DFT-PBEsol predicts that K₃Nb₂BiO₉ (space group P-3m1) (remark: doubtful) has a mh* (harmonic average over directions) of 1.394 m_e. HSE06+D3 gives ZnAsS₃ (space group C2/m) (remark: without LO-TO splitting) a highest phonon wavenumber at q = 0 (without LO–TO splitting) of 445 cm^-1. DFT-r2SCAN gives In₃Ga₄PAs₆ (space group Cm) a unit-cell edge length a of 17.99 Å, a b of 4.115 Å, a c of 10.08 Å, a mass density of 5.298 g/cm^3, an average nearest-neighbour interatomic distance of 2.471 Å and a β (conventional cell) of 112.1 °. DFT-PBEsol predicts that chalcopyrite MgSiP2 (space group I-42d) (+1.5% shear strain between [100] and [001]) has a lowest optical phonon frequency at Γ (imaginary shown as negative) of 114.8 cm^-1.